{"compound": "zeta-FeZn13", "system": "-1% biaxial strain in the (001) plane", "method": "DFT (LDA)", "magnetic moment [μ_B/atom]": 0.02}
{"compound": "SrLa", "space_group": "Cmmm", "method": "DFT-r2SCAN", "average volume per atom [Å³/atom]": 44.9}
{"compound": "WTe2", "system": "sheet", "method": "DFT-HSE06", "theoretical lowest direct band-gap energy E_dir [eV]": 1.680}
{"compound": "barium manganese trioxide", "space_group": "R3m", "system": "+4.5% biaxial strain in the (0001) plane", "method": "DFT-r2SCAN", "remark": "doubtful", "directional harmonic mean hole mass ⟨1/m_h*⟩⁻¹ [m_e]": 2.483, "energy difference ΔE with respect to the unstrained lattice [meV/atom]": 39.13}